DFT results

Compound; Case; Theory; Remark; ¹⁷O NMR quadrupolar coupling parameter C_Q [MHz]
amorphous InGaZnO4 (cooled at 270 K/ps); "O atom (bonded to 3 In and 1 Ga; 3.09 Å from the defect) at interstitial H (charge -1; as a hydroxyl; nearest metals In at 2.5 Å, In at 2.5 Å, In at 2.8 Å, Zn at 2.8 Å and In at 3.0 Å)"; LAK on r2SCAN geometries; "such values missed their lab check; a learned potential made the glass; metals trap two of the electrons, and in HSE06 such forms are almost never as stable as charge +1"; -3.03